r2SCAN gives the Pd5Ca2P2 (1 1 2) surface (No. 123) a work function of 3.9 eV.
r2SCAN predicts that the B2 ZnTi (2 1 1) surface (No. 221) has a work function of 3.9 eV.
r²SCAN+rVV10 predicts that the Sn2Ti5N3 (01-15) surface (No. 166) has a work function of 3.8 eV.
r²SCAN+rVV10 gives the Sn8ZrPb7Te16 (1 0 -1) surface (No. 12) a surface energy of 0.4 J/m2.
r²SCAN+U gives a neutral O vacancy in MnFeSiO5 (Pnnm) (O-rich) a formation energy of 3.3 eV.
HSE06 gives SrGe2P2 (No. 105) a calculated band gap of 1.1 eV.
r2SCAN predicts that Be2Ge2AsP3 (No. 5) has a volume of 18 Å³/atom.
r2SCAN predicts that the Ga3Cu2Sr (1 0 0) surface (No. 63) (remark: on the SrGa side of (100), with the saddle 0.06 eV below the gas) has a barrier to splitting gaseous NH3 in r2SCAN of 0.00 eV.
r²SCAN+rVV10 gives HgAg2GeTeS3 (No. 8) a density of 6.06 g/cm³, an energy above competing phases of 41 meV/atom and a cohesive energy of 3.08 eV/atom.
r²SCAN+U gives V8In7CoO28 (No. 1) a density of 4.87 g/cm³ and an energy above competing phases of 26 meV/atom.
r²SCAN+U with 4 eV on V gives the VBa2O4 (0 0 1) surface (No. 14) (on: cation, u: V 4) an adsorption energy of CO on a metal or metalloid ion of -0.30 eV, an adsorption energy of H2O on a metal or metalloid ion of -1.13 eV and an adsorption energy of CO on a metal or metalloid ion less that of H2O of 0.84 eV.
derived from HSE06, and from the study of self-trapping (r²SCAN, with the carrier's self-interaction removed), with any spin-orbit correction gives Zr7Sr2O16 (No. 148) a calculated band gap, with any spin-orbit shift, less the depth of the self-trapped hole's level of 3.90 eV.
r²SCAN+U+rVV10 gives Mo2O3 (molybdenum(III) oxide) (No. 167) a shear modulus of 57 GPa and a Young's modulus of 155 GPa.
r²SCANh predicts that MoZn8Te7O32 (No. 5) has a magnetic moment of 0.0 μB/atom.
r²SCAN+rVV10 gives the (100) surface of RhTaO4 (I41md) a semilocal electron affinity of 5.12 eV and a semilocal ionisation energy of 6.45 eV.
r2SCAN gives the (10-1) surface of Ag16Cu8AuP7Se32 (P1) (remark: may be polar) a surface energy of 0.2 J/m2.
r²SCANh predicts that W7Sr24TeO48 (No. 2) has a density of 6.25 g/cm³ and an energy above competing phases of -1 meV/atom.
r2SCAN predicts that ScMn2O6 (No. 162) has a volume of 10 Å³/atom.
r2SCAN gives Na6Si2Se7 (C2/c) a bulk modulus of 23 GPa.
r2SCAN predicts that MoHfO4 (No. 12) has a bulk modulus of 156 GPa.
r2SCAN gives Zn15Nd2Ge2 (No. 166) a shear modulus of 49 GPa and a Young's modulus of 123 GPa.
r2SCAN gives the TlTcZr2 (3 3 1) surface (No. 225) a work function of 4.1 eV.
r2SCAN predicts that BiLiBr4 (No. 12) has a shear modulus of 6 GPa and a Young's modulus of 14 GPa.
HSEsol predicts that BiAl8Ga7Sb16 (No. 1) has a density of 5.09 g/cm³ and an energy above competing phases of 43 meV/atom.